Computed values

C15H15ClN4O4 (P-1) / r2SCAN+rVV10 / V_zz(Cl): 36.0 ×10²¹ V/m² / electric field gradient asymmetry η at the chlorine nucleus: 0.15 / absolute value of eQV_zz/h at the chlorine nucleus: 71.1 MHz / highest NQR transition frequency for Cl: 35.7 MHz
Rb2SrBr4 (Pbam) / r2SCAN+rVV10 / electron effective mass m*: 0.41 m0